Calculated properties

With r2SCAN+D3(BJ), we obtain for SnIn₂MgO₆ (space group P3̄m1) a volume per atom of 12.7 A^3/atom.